## 4H-SiC (P63mc), As on Si's site next to Mg on Si's site, 4H polytype, charge +1, spin 1, on the hexagonal site of Si and the quasi-cubic site of Si, about Cs symmetry, nucleus: Si with 4 C at 1.86 to 1.90 Å, 1.86 Å from the atom with the most spin
r²SCAN on HSE06 geometries results
remark: the isotropic part lacks core polarization
²⁹Si a_iso: 13.9 MHz
anisotropic ²⁹Si hyperfine constant b (A∥ = a + 2b): 0.13 MHz